formula & symmetry & case & theory & remark & energy of substitution [eV] \\
\hline
Na3Sn2F6Cl & R-3c & Bi substituting for Sn, 1 in 4 & r2SCAN+rVV10 & doubtful: it includes the strain energy of another functional's geometry & 1.7 \\
Ta2GaC MAX phase & P63/mmc & Sn substituting for Ga, 1 in 8 & PBEsol & - & 0.6 \\